a Si dangling bond (backed by three N) with added H near the interface of Si3N4 on the polar faces of Al0.25Ga0.75N, 5.1 Å into the amorphous Si3N4 from interface 2, the N face, (000-1), of Al0.25Ga0.75N against Si3N4 / HSE06 hybrid DFT (remark: one site in one model; shallow levels aren't counted; a lower structure may be missing; a form with H as a separate proton is probably lower) / stable charge state across the Al0.25Ga0.75N band gap: 0.00 e
Ga-on-Al substitution close to the Al2O3/Al0.25Ga0.75N(0001) heterointerface, amorphous Al2O3 on Al0.25Ga0.75N(000-1) (N face), interface no. 2, 0.9 Å from the interface into the Al2O3, nearest neighbours 1 N + 3 O / TASK (remark: one site in one model; shallow levels aren't counted) / stable charge state across the Al0.25Ga0.75N band gap: 0.00 e
Al substituting for Si near the SiO2/Al0.25Ga0.75N interfaces on both polar faces, a-SiO2, 3.7 Å from interface 1 on metal-polar Al0.25Ga0.75N(0001), site with 4 O neighbours / r2SCAN meta-GGA (remark: one site in one model; shallow levels aren't counted) / stable charge state across the Al0.25Ga0.75N band gap: -1 e